First-principles data

Ca1 Pb2 Sr1 Te4 (#10), neutral interstitial Pb, 32-atom supercell, referenced to the pure elements
functional: AM05
remark: doubtful: it includes the strain energy of another functional's geometry
formation energy: 2.0 eV